First-principles data

## CeY2H6 in Immm
r2SCAN meta-GGA results
density: 4.78 g/cm³
energy above competing phases: 9 meV/atom
cohesive energy: 3.66 eV/atom
states at Fermi level: 0.26 per eV per atom

## PtLa₂O₅ in C2/c, no. 15
r2SCAN meta-GGA results
density: 7.87 g/cm³
energy above competing phases: 74 meV/atom
cohesive energy: 6.02 eV/atom

## Nb₂AlScTe₆ in Pnma, no. 62
r2SCAN+rVV10 results
density: 6.06 g/cm³
energy above competing phases: 110 meV/atom
cohesive energy: 4.33 eV/atom
states at Fermi level: 0.10 per eV per atom

## GaCoCr₂ in P4₂/mmc, no. 131
r2SCAN meta-GGA results
density: 7.43 g/cm³
energy above competing phases: 92 meV/atom
cohesive energy: 3.64 eV/atom
states at Fermi level: 0.52 per eV per atom

## Li2CoFeAlS5 in P1
r2SCAN meta-GGA results
density: 2.70 g/cm³
energy above competing phases: 48 meV/atom
cohesive energy: 4.12 eV/atom

## Ba₅CAs₂ in P1, no. 1
r2SCAN meta-GGA results
density: 4.41 g/cm³
energy above competing phases: 21 meV/atom
cohesive energy: 3.80 eV/atom

## NiPd2F6 in P63/mcm
r2SCAN+U results
density: 4.50 g/cm³
energy above competing phases: 122 meV/atom

## ordered Ta₀.₅Nb₀.₅Ir₄ in Amm2, no. 38
revTPSS results
density: 20.73 g/cm³
states at Fermi level: 0.44 per eV per atom